Simulation summary

When La4Ir9B2 in P-3m1 is calculated with r2SCAN+rVV10, the calculated density is 15.12 g/cm³, the energy above the convex hull of competing phases is 10 meV per atom, the E_coh is 7.28 eV atom⁻¹ and the N(EF) is 0.39 per eV per atom.

We ran r2SCAN+rVV10 on dolomite-type CaSn(BO₃)₂ and found that its calculated density is 4.21 g/cm³ and its E_coh is 6.22 eV atom⁻¹. As measured, it has a density of 4.2 g/cm³ (nordenskioldine, dolomite type, measured specific gravity).

We ran r2SCAN on Cu₂GeTe₃ (copper germanium telluride) in Imm2, No. 44 and found that its calculated density is 6.01 g/cm³, its energy above the convex hull of competing phases is 12 meV per atom, its E_coh is 3.20 eV atom⁻¹ and its N(EF) is 0.16 per eV per atom. Experiment gives Cu2GeTe3 (phase not stated) a density of 5.92 g/cm³.

We ran HSE06 on Hg₃₅CdO₃₅(O₃) in P1, No. 1 and found that its calculated density is 9.54 g/cm³.